Q: What does PBEsol+DMFT at 600 K give for MnTcBr6 [R3] (double counting: following, kelvin: 600)?
A: The magnetic ions' share of the states at the poorer edge of the gap by DMFT, taken as 0 if there is no gap or a wide band sets it is 26 %.